Calculated properties

We ran r2SCAN on Bi2MgZrO6 (bismuth magnesium zirconium oxide) (space group R3, rhombohedral) and found that its in-plane (ab) hole effective mass is 2.5 m0 and its hole mass parallel to the c-axis is 11 m0.

We ran r2SCAN+rVV10 on LiAg2AsBr6 (space group R3, rhombohedral) and found that its in-plane (ab) hole effective mass is 1.3 m0 and its hole mass parallel to the c-axis is 1.0 m0.

When CoPdTeO6 (space group P-31c, trigonal) is calculated with r2SCAN+U, the in-plane (ab) hole effective mass is 4.0 m0 and the hole mass parallel to the c-axis is 2.3 m0.

We ran r2SCAN+rVV10 on C7H9NO (space group P2_1/c, monoclinic) and found that its mh* (∥ b) is 1.8 m0, its mh at 7° to the (100) plane normal is 3.0 m0 and its hole effective mass mh* at 7° from [001] is 4.0 m0.

We ran r2SCAN+U on Sr3Ni2O6 (strontium nickel oxide) (space group R-3c, rhombohedral) and found that its in-plane (ab) hole effective mass is 7.3 m0 and its hole mass parallel to the c-axis is 1.6 m0.

We ran r2SCAN+rVV10 on BiAlTeCl4 (space group I-4) and found that its in-plane (ab) hole effective mass is 8.6 m0 and its hole mass parallel to the c-axis is 12 m0.

When Rb3B6O10Cl (space group R3m, rhombohedral) is calculated with r2SCAN, the in-plane (ab) hole effective mass is 8.6 m0 and the hole mass parallel to the c-axis is 20 m0.

We ran r2SCAN on ordered Rb0.5Li0.5AcO2 (space group Cmcm, orthorhombic) and found that its hole eff. mass (a direction) is 1.8 m0, its mh* (∥ b) is 4.0 m0 and its hole mass parallel to the c-axis is 5.1 m0.

We ran r2SCAN+rVV10 on CsTlAg2Cl4 (space group I222) and found that its mh* (∥ b) is 0.57 m0, its hole eff. mass (a direction) is 0.65 m0 and its hole mass parallel to the c-axis is 2.1 m0.

When Na2CeNpN4 (space group P2/m) is calculated with r2SCAN, the hole effective mass mh* at 13° from [001] is 1.6 m0, the mh* (∥ b) is 4.0 m0 and the mh at 13° to the (100) plane normal is 18 m0.

We ran r2SCAN+U on CoInTeO6 (space group P312, trigonal) and found that its in-plane (ab) hole effective mass is 4.5 m0 and its hole mass parallel to the c-axis is 2.0 m0.

We ran r2SCAN on SrAlCmO4 (space group I4mm, tetragonal) and found that its in-plane (ab) hole effective mass is 2.0 m0 and its hole mass parallel to the c-axis is 2.8 m0.

When TlAgO(SeO4) (space group C2/c, monoclinic) is calculated with r2SCAN, the mh* (∥ b) is 4.7 m0, the effective hole mass 4° away from the [10−1] direction is 7.7 m0 and the effective hole mass 6° away from the [101] direction is 12 m0.

When monoclinic KH2PO4 (space group P2_1, monoclinic) is calculated with r2SCAN, the mh* (∥ b) is 44 m0.

We ran r2SCAN+U on FeF4 (iron fluoride) (space group P2_12_12_1, orthorhombic) and found that its hole mass parallel to the c-axis is 1.0 m0, its mh* (∥ b) is 2.1 m0 and its hole eff. mass (a direction) is 2.6 m0.

We ran r2SCAN on AgPbCuO4 (space group Imma) and found that its hole eff. mass (a direction) is 0.86 m0, its hole mass parallel to the c-axis is 1.8 m0 and its mh* (∥ b) is 7.6 m0.